First-principles data

Formula  Space group  Case  Method  Remark  IP [eV]
EuFeO₃  Pnma  (100) facet, 5.3 Å slab  HSE  not the ground state  5.3
Cs₂PtH₄  P4₂/mnm  (100) facet, 9.1 Å slab  GGA-PBEsol  -  4.4
InAlP2  I-42d  (110) surface, 4.0 Å film  r²SCAN  -  6.0
Ba₂CuP₂O₈  -  (001)-oriented film, ~13 Å thick, outermost O replaced by Se  GGA-PBEsol  -  5.9
zinc-blende lithium chloride  -  (110) facet, 15.4 Å slab  HSE  -  8.5
As₂Se₃ (diarsenic triselenide)  P3̄m1  nanosheet, number of layers: 1  HSE06+D3  -  5.6
Pb3Sn2Se2Te3  R3m  (11-20) surface, 6.6 Å film  HSEsol  -  4.8
Hf₃S₃Se₂Te  -  nanosheet  DFT-LDA  -  5.7